Simulation summary

Formula & Method & Remark & Result \\
\hline
tetragonal HfSiO$_{4}$(100) with a monoclinic Y$_{2}$SiO$_{5}$(10$\bar{1}$) overlayer & r2SCAN+rVV10 & - & work per unit area to separate the interface into two free surfaces 1.56 J/m²; minimum distance across the interface d$_{min}$ 2.16 angstrom; interface dipole Δ -1.42 eV \\
orthorhombic LaYO$_{3}$(100) with a hexagonal TaS$_{2}$(0001) overlayer & r2SCAN+rVV10 & this method failed a lab check: work of separation & work per unit area to separate the interface into two free surfaces 0.873 J/m² \\
tetragonal Mo$_{2}$B(211) with an orthorhombic NiSi(011) overlayer & r2SCAN+rVV10 & - & work per unit area to separate the interface into two free surfaces 3.92 J/m²; minimum distance across the interface d$_{min}$ 2.10 angstrom; work function of NiSi minus that of Mo$_{2}$B 0.0313 eV \\
cubic Lu$_{2}$O$_{3}$(110) with a cubic Sc$_{2}$O$_{3}$(110) overlayer & r2SCAN+rVV10 & - & work per unit area to separate the interface into two free surfaces 3.33 J/m²; minimum distance across the interface d$_{min}$ 2.08 angstrom; interface dipole Δ 0.742 eV \\
Ccce AuSn4(001) on P6/mmm SrAg5(0001) & r2SCAN+rVV10 & - & work per unit area to separate the interface into two free surfaces 1.47 J/m²; minimum distance across the interface d$_{min}$ 2.67 angstrom; work function of AuSn$_{4}$ minus that of SrAg$_{5}$ 0.134 eV \\
P4/mmm NbRu(101) on Im-3m W(110), fit 2 & r2SCAN+rVV10 & - & work per unit area to separate the interface into two free surfaces 6.08 J/m²; minimum distance across the interface d$_{min}$ 2.62 angstrom; work function of NbRu minus that of W -0.523 eV \\
Fm-3m La(111) on Ccce AuSn4(001) & r2SCAN+rVV10 & - & work per unit area to separate the interface into two free surfaces 2.10 J/m²; minimum distance across the interface d$_{min}$ 3.12 angstrom; work function of La minus that of AuSn$_{4}$ -0.921 eV \\
Pnma NiSi(011) on Pnma LaAsTe(001) & r2SCAN+rVV10 & this method failed a lab check: work of separation & work per unit area to separate the interface into two free surfaces 1.34 J/m² \\